Calculated properties

Compound	Symmetry	System	Method	Remark	Result
wurtzite GaN with Sr on 4.17% of the cation sites and Si on 4.17% of the cation sites	-	stress-free, one quasi-random Ga44Sr2Si2N48 cell, single domain	DFT-LDA	not checked against measurements	elastic constant C11 337 GPa; elastic constant C12 134 GPa; elastic constant C13 105 GPa; elastic constant C33 376 GPa; elastic constant C44 88 GPa
zinc-blende boron monophosphide	F4̄3m	interstitial Cr atom	HSE06 hybrid DFT	a lower state may be missing; this method missed its lab check on levels	zero phonon line (electron capture at charge +1) 1.18 eV; relaxation energy (electron capture at charge +1) 0.10 eV; mean phonon energy (electron capture at charge +1) 58 meV; lower bound on the Huang Rhys factor (electron capture at charge +1) 1.7; classical barrier to nonradiative capture (electron capture at charge +1) 3.06 eV; emission peak if radiative (electron capture at charge +1) 1.09 eV
V_O at the 180° domain wall parallel to (010) in the polar orthorhombic Pca2₁ phase of Hf₀.₅Zr₀.₅O₂	-	wall: locally Pbca with tetragonal pattern reversed and polar layers in register, cation order: alternating planes along c, charge: +2, defect position: (0.25, 0.75, 0.25) in nonpolar parent cell, site: O (CN 3), wall area per defect: 53 Å², wall motion: O crosses cation plane	HSE06 on r2SCAN+rVV10 geometries	not checked against measurements; uncorrected for its images' field, which can attract the wall	barrier for the wall to step through the defect (easier direction) 1.009 eV; barrier for the wall to step through the defect (harder direction) 1.113 eV; highest overall climb for the wall to pass the defect (easier direction) 1.177 eV; highest overall climb for the wall to pass the defect (harder direction) 1.177 eV
gas-phase reaction GaMe2Ph → GaMe2 + Ph	-	-	a collision-limit estimate on PBE0-D3(BJ)	not checked against measurements	log10 of an upper bound on the high-pressure rate constant in s⁻¹ (200 °C) -19.6; log10 of an upper bound on the high-pressure rate constant in s⁻¹ (300 °C) -12.8; log10 of an upper bound on the high-pressure rate constant in s⁻¹ (400 °C) -8.1
gas-phase dissociation ZnMe(OiPr)⁺ → Zn(OiPr)⁺ + CH3	-	-	ωB97M-V//ωB97X-D3(BJ)	not checked against measurements	dissociation energy at 0 K 2.51 eV
Si(100)(2×1)-F, one F atop each dimer atom	-	etch step (*O)2(*SiF)SiF + F(g) → (*O)(*SiF)SiF2 + *O• (F• breaking the Si-O back bond, from the Si side; O inserted in two of its back bonds), periodic surface cell, 1.18 nm² in area	HSE06-D3(BJ)//r2SCAN+rVV10	not checked against measurements; other bonds change too	reaction energy (from the separated reactants to the product) -4.17 eV
a-Si₃N₄ with 4.3 NH₂/nm² and 4.3 NH/nm²	-	reaction [C4H10O3Si]H* + Ru(EtCp)2 → [C4H10O3Si]Ru(EtCp)* + EtCpH (Ru(EtCp)2 = bis(ethylcyclopentadienyl)ruthenium) at a full inhibitor layer of butyltrihydroxysilane (bound by Si(nBu)(OH)3 + NH2* → SiC4H11O3* + NH3; 3.4 per nm²), 1.16 nm² of surface per supercell	r2SCAN+rVV10	one patch of a glass that a learned potential made; the slab has a lower form	reacting H-C distance at the transition state 1.34 Å; reacting Ru-O distance at the transition state 2.37 Å; reacting O-H distance at the transition state 1.30 Å; reacting Ru-C distance at the transition state (shortest of 5) 2.16 Å; reacting Ru-C distance at the transition state (longest of 5) 2.94 Å
F in place of one Si atom in the top plane of the Si/Ti-terminated C54-TiSi2(131) surface	-	c > b > a cell setting, F does not stay on the site when relaxed	BEEF-vdW on rescaled rev-vdW-DF2 geometries	the same calculation in rev-vdW-DF2 missed its lab check on pure metals	substitution energy (F taken from gaseous HF minus ½ H2, Si returned to solid Si) -1.61 eV; segregation energy (from the like site 4.6 Å deep, negative if this site is favored) -3.67 eV
α-cristobalite SiO₂(101) slab with 4.9 single Si–OH groups per square nanometer of surface	-	reaction O-SiHCl2* + H → O-SiCl2* + H2 (hydrogen abstraction by a radical; following O-H* + SiHCl3 → O-SiHCl2* + HCl; the grafted Si is bonded to one O of the surface), simulation box cross-sectional area: 1.63 nm2	HSE06-D3(BJ)//r2SCAN+rVV10	-	lowest unoccupied level of the slab (after the step, with any gaseous product gone, relative to vacuum) -3.70 eV
the gas-phase ion-pair formation e⁻ + InMe(NHtBu) → In(NHtBu)⁺ + CH3⁻ + e⁻	-	-	ωB97M-V//ωB97X-D3(BJ)	not checked against measurements	thermochemical threshold energy at 0 K 7.92 eV
hcp Ru	P63/mmc	Be on Ru's site	RPBE	the same calculation in PBEsol missed its lab check	lowest principal value of the elastic dipole (positive if it expands the crystal) -6.0 eV; middle principal value of the elastic dipole (positive if it expands the crystal) -6.0 eV; highest principal value of the elastic dipole (positive if it expands the crystal) -5.1 eV
Al₂Nb₃N	P4₁32	r2SCAN-relaxed structure	HSE06 + Boltzmann transport with a constant relaxation time	the same calculation in r2SCAN missed its lab check on Hall coefficients for a constant mean free path	ordinary weak-field Hall coefficient at 295 K (negative if electron-like) 4.75 ×10⁻¹⁰ m³/C
Ti(CH3CH(CH3)O)2N adsorbed on N/Ti-terminated TiN(100)	-	-	r2SCAN+rVV10//rev-vdW-DF2	the same calculation in rev-vdW-DF2 missed its lab check	formation energy (against Ti(s), CH4(g), H2O(g), NH3(g) and H2(g)) 0.12 eV
H:InP(001)-2×2	-	reaction In(CH3)3(g) + H* → In(CH3)2* + CH4(g) (exchange with a surface group; the molecule's C atom bonds to the surface group's H atom, and the rest of the molecule stays on the surface) at a surface P atom, dimers with one H each, 1.39 nm² simulation cell	HSE06-D3(BJ)//r2SCAN+rVV10	not checked against measurements; includes a rearrangement after desorption	desorption energy of the gaseous product -0.41 eV
dipalladium silicide	P6̄2m	vacant Si site	r2SCAN meta-GGA	this method missed its lab check on diffusion in compounds; a lower path may exist; the crystal distorts easily, so it may depend on the cell	migration barrier (in the basal plane) 2.11 eV; activation energy of diffusion, formation plus migration (in the basal plane, stoichiometric crystal at 300 °C) 3.56 eV
tin at the coincidence-lattice interface of copper (111) with the tantalum-terminated (0001) face of WC-type TaN	-	solute at an Cu site, 1.1 Å from the interface plane, 0.66 nm² of interface per solute atom, matching 4:3 surface unit cells, rotated 30°, TaN at -0.6% and -0.6% strain	r2SCAN meta-GGA	not checked against measurements; an idealized interface, with no sites tried inside the TaN	segregation energy from a substitutional site in bulk Cu (negative if bound) -0.10 eV
C54 titanium digermanide	Fddd	lattice parameters ordered a < b < c	HSE06 hybrid DFT	not checked against measurements	ballistic conductance per area (across the (111) plane) 0.523 ×10¹⁵ S/m²; ballistic conductance per area (mean over all planes) 0.513 ×10¹⁵ S/m²
ditantalum boride	I4/mcm	r2SCAN-relaxed structure	r2SCAN meta-GGA	the lattice has imaginary phonons at 295 K in one or more functionals	ballistic conductance per area (across the (001) plane) 0.805 ×10¹⁵ S/m²; ballistic conductance per area (across the (100) plane) 0.479 ×10¹⁵ S/m²; ballistic conductance per area (across the (110) plane) 0.461 ×10¹⁵ S/m²; ballistic conductance per area (across the (101) plane) 0.729 ×10¹⁵ S/m²; ballistic conductance per area (across the (111) plane) 0.669 ×10¹⁵ S/m²
gaseous Pd(allyl)H	-	name: (allyl)hydridopalladium	ωB97M-V without VV10//ωB97X-D3(BJ)	not checked against measurements	mean static electronic polarizability 11.0 Å³
W(NtBu)2(NMe2)2 adsorbed on amorphous HfO2 with 6.7 OH per nm²	-	molecularly adsorbed at 0.42 per nm²	HSE06-D3//r2SCAN+rVV10	not checked against measurements; one small patch, and a learned potential made the glass; at best metastable, as a reacted form is lower in r2SCAN+rVV10	adsorption energy (negative if bound) -1.77 eV
FeOBr₂⁺(g) dissociating from its rearranged geometry to FeBr₂⁺(g) and O(g)	-	-	ωB97M-V//ωB97X-D3(BJ)	not checked against measurements; the double hybrid and the other functionals disagree	dissociation energy at 0 K 2.52 eV
amorphous InGaZnO4 (cooled at 3 K/ps)	-	O atom (bonded to 3 In; to 3 In and 1 Zn without the defect; 2.19 Å from the defect) at an O vacancy (charge +2; the missing O was bonded to 2 In, 1 Ga and 1 Zn; nearest metals In at 2.0 Å, Zn at 2.1 Å, Ga at 2.3 Å, In at 2.8 Å and In at 2.8 Å)	LAK on r2SCAN geometries	such values missed their lab check; a learned potential made the glass; includes a lasting rearrangement of the glass	quadrupole coupling C_Q of ¹⁷O 4.83 MHz
the gas-phase dissociative electron attachment e⁻ + AgCl → Ag + Cl⁻	-	-	B2GP-PLYP-D3(BJ)//ωB97X-D3(BJ)	not checked against measurements	thermochemical threshold energy at 0 K -0.43 eV
gaseous NiF(dmap)	-	name: (1-dimethylamino-2-propoxo)fluoronickel	ωB97M-V//ωB97X-D3(BJ)	spin-contaminated	O 2p share of the orbital emptied by vertical ionization 30 %; N 2p share of the orbital emptied by vertical ionization 25 %; Ni 3d share of the orbital emptied by vertical ionization 24 %; H 1s share of the orbital emptied by vertical ionization 6 %; C 2p share of the orbital emptied by vertical ionization 4 %; root-mean-square radius of the orbital emptied by vertical ionization 1.8 Å